Computed values

## Ta3Nb3C4 in Amm2
PET-OMat-S (machine-learned potential) results
mean atomic volume: 12.3 Å^3/atom

## Mg₂SiS₄ in I4̄2m
r2SCAN meta-GGA results
mean atomic volume: 23.4 Å^3/atom